PET-MAD-S 1.6 (machine-learned potential) run on PtHfGe (P6₃mc) finished: formation energy from the elements = -0.98 eV/atom